Calculated properties

ordered Mg0.2Cd0.4Zn0.4Te (R3m) by r2SCAN meta-GGA → formation energy -0.64 eV per atom
ordered ScSe0.75S0.25 (Pm-3m) by r2SCAN-L → formation energy -1.75 eV per atom
FrKI2 (R-3m), +3% (0001) biaxial strain, out-of-plane dimension fixed by r2SCAN meta-GGA → mean distance to the nearest neighbour 3.759 Å, shortest distance from K to its first shell of neighbours 3.683 Å, longest distance from K to its first shell of neighbours 3.683 Å
wolframite-type GaTaO4 (P2/c), -1.2% biaxial strain in the (001) plane by B3LYP → lowest optical phonon at the zone centre (negative if imaginary) 116.4 cm⁻¹
V2Al3 (P4/m) by HSE06 hybrid DFT → lowest optical phonon at the zone centre (negative if imaginary) 179.8 cm⁻¹
WPt2Ni (I4/mmm), at the lattice parameters of TaPt2Ni by TPSS → density of states within about 0.2 eV of the Fermi level 0.736 states/eV per atom, mean Fermi velocity 3.267 10⁵ m/s, largest spin moment on one atom 0.000 μB
ordered Mg0.5Cd0.25Zn0.25Te (Pmm2), +3.38% shear deformation between [010] and [100] by DFT (PBEsol) (remark: without LO-TO splitting) → highest zone-center phonon 263 cm⁻¹
ordered Ba0.5Sr0.5IBr (Pmn2_1) by r2SCAN meta-GGA → volume 35.9 Å³ per atom
PtPb2 (Fm-3m) by SCAN → density of states within about 0.2 eV of the Fermi level 0.445 states/eV per atom, mean Fermi velocity 9.044 10⁵ m/s
CoCu2Al3 (C2/m) by MS-B86bl → density of states within about 0.4 eV of the Fermi level 0.378 states/eV per atom
ordered Ca3In0.5Ga0.5O (Fm-3m), 4 GPa by r2SCAN meta-GGA → lowest optical phonon at the zone centre (negative if imaginary) 46.35 cm⁻¹
ordered Mg0.5Cd0.5S0.25Te0.75 (Cm), -2.4% isotropic strain within the (001) plane by PET-MAD-S 1.6 (machine-learned potential) → volume 30.9 Å³ per atom
4H-zinc sulfide, uniaxially strained by -0.8% along [0001] by PET-OMAD-S (machine-learned potential) → energy relative to the unstrained cell 0.484 meV/atom, uniaxial stress, positive in tension -0.995 GPa
Mg2NiO3 (Immm) by r2SCAN+SOC → magnetic moment 0.00 μB per atom
Ga7As4Sb3 (R3m) by r2SCAN+D4 (remark: doubtful: it includes the strain energy of another functional's geometry) → formation energy -0.31 eV per atom
In4AlNSb4 (R3m) by DFT (PBEsol) → formation energy 0.20 eV per atom